Simulation summary

At the DFT (PBEsol) level, FeCoB (space group Ima2) (+1.5% (001) biaxial strain) shows a volume per atom of 8.7 Å³ per atom.
According to revPBE+D3, Cd3F2Br2Cl2 (space group Fmmm) (+1% axial strain in the [010] direction) has a volume per atom of 30.0 Å³ per atom.
According to PET-OMat-S (machine-learned potential), CoSi (space group Pnma) has a volume per atom of 11.7 Å³ per atom.
According to DFT (PBEsol), famatinite Ga0.75Al0.25As (+1% axial strain in the [100] direction) has a volume per atom of 23.1 Å³ per atom.
At the DFT-LDA level, ordered SnS0.75Se1.25 (space group Cm) shows a volume per atom of 23.4 Å³ per atom.
At the GFN1-xTB (tight binding) level, B2NP (space group P-6m2) (P = 1 GPa) (remark: doubtful: it relaxed to a cell whose proportions differ from the given one's by over 8%) shows a volume per atom of 12.5 Å³ per atom.
At the DFT (PBEsol) level, HfTi2O6 (space group C2) shows a volume per atom of 20.9 Å³ per atom.
At the DFT (PBEsol) level, ZnPbSi (space group P6_3/mmc) shows a volume per atom of 20.9 Å³ per atom.